First-principles data

iridium oxide [#136], V(Ir) migration, self-diffusion, element-rich limits from the pure elements or the onset of spontaneous vacancy formation, other compounds neglected by RPBE on r²SCAN geometries (remark: the same calculation in r2SCAN missed its lab check; a lower path may be missing; diffusion in real samples may be far faster) → diffusion activation energy at the equilibrium vacancy concentration under Ir-rich conditions 6.26 eV, diffusion activation energy at the equilibrium vacancy concentration under O-rich conditions 4.44 eV